First-principles data

We ran RPBE//rev-vdW-DF2 on the dissociation of adsorbed CH3C(O)CHCHCHCH into adsorbed CH2C(O)CHCHCHCH and H on Rh(111) and found that its Ea from the adsorbed reactant is 0.61 eV.
We ran ωB97X-D3(BJ) on gaseous GaMe3(PMe3)⁺ (doublet, cation of: trimethyl(trimethylphosphine)gallium) and found that its zero-point energy is 6.015 eV.
We ran RPBE ΔSCF on r2SCAN+rVV10 geometries on an F atom (bonded to Xe; one of 2 alike) of gaseous xenon difluoride (XeF2) (free molecule) (remark: its lab check passed, but lacked some of these elements) and found that its F 1s core-electron binding energy (CEBE) relative to vacuum after calibration to a single measured line is 691.28 eV and its ΔBE(F 1s) vs. F bonded to H in HF(g) is -3.03 eV.
We ran r2SCAN+rVV10 on tetragonal (P42/nmc) HfO2 doped with 12.5 at.% Ce (cation basis) (polar-phase (111) in-plane lattice, ε∥ = -2%, this phase in its lowest-energy epitaxial orientation, single quasirandom Hf28Ce4O64 supercell) (remark: the tetragonal cell is distorted, and is tetragonal only on average) and found that its calculated density is 9.897 g/cm^3 and its effective IR-active phonon frequency is 266 cm^-1.